First-principles data

Crystal  Symmetry  Method  Calculated least direct gap [eV]  Calculated band gap with spin-orbit coupling [eV]
trigonal Mg2Ga2S5  P-3m1  HSE06  2.37  2.34